Calculated properties

LiHTe in Ama2 | r2SCAN+D4 | static relative permittivity: 5
Ga₄Te₅S in Cm, No. 8 | GGA-PBEsol (remark: doubtful) | static relative permittivity: 11
Au₃TlTiS₄ in P4̄3m, No. 215 | GGA-PBEsol | static relative permittivity: 12
pyrochlore Lu2Hf2O7 in Fd-3m | r²SCAN | static relative permittivity: 58
NaAlSnTeSe3 in P1 | GGA-PBEsol | static relative permittivity: 10
Rb2PdAsP in P21/m, +1.2% biaxial strain in the (001) plane | GGA-PBEsol (remark: doubtful) | static relative permittivity: 13
GaNbO4 in F-43m, +1.5% uniaxial strain along [110], other dimensions held | GGA-PBEsol | static relative permittivity: 4
Al₇PAs₄Sb₂ in R3m, No. 160 | GGA-PBEsol (remark: doubtful) | static relative permittivity: 12
Be₂Cd₂Se₃S in Cm, No. 8 | r2SCAN+D3(BJ) | static relative permittivity: 9
Zn₂P₂O₇ in C2/c, No. 15 | GGA-PBEsol | static relative permittivity: 8; vs experimental value: static permittivity 7.5 (α, ceramic, microwave frequency, sintered at 875 C)
antifluorite Li₂Te in Fm3̄m, No. 225, under biaxial strain of -1.5% in the (001) plane, other dimensions fixed | r²SCAN | static relative permittivity: 8
InAl3N4 in Pmm2 | GGA-PBEsol | static relative permittivity: 10
BaSr₃AsBiO in I4mm, No. 107 | GGA-PBEsol (remark: doubtful) | static relative permittivity: 25
Rb₂LiInF₆ in Fm3̄m, No. 225 | N12 | static relative permittivity: 9
Mg₂SnSiO₆ in C2/m, No. 12 | GGA-PBEsol | static relative permittivity: 19
Cs2Be2BrCl5 in Cm | r²SCAN | static relative permittivity: 5